compound  symmetry  functional  low-frequency dielectric constant
Mg3 O4 Zn1  Pmmm  DFT (PBEsol)  13
Lu1 Mg2 O6 Ta1  R3  DFT (PBEsol)  16